First-principles data

With r²SCAN, we obtain for Li6VCl8 [Fm-3m] a calculated density of 2.32 g/cm³, an E_hull (compound itself excluded from the hull) of -1 meV/atom and a cohesive energy (E_coh) of 3.64 eV per atom. As measured, Li6VCl8 (Fm-3m) has a density of 2.28 g/cm³ (powder). Calculations on I4La2Te [C2/c] (NM calculation) with r2SCAN+D4 yield a heat of formation of -1.8 eV per atom.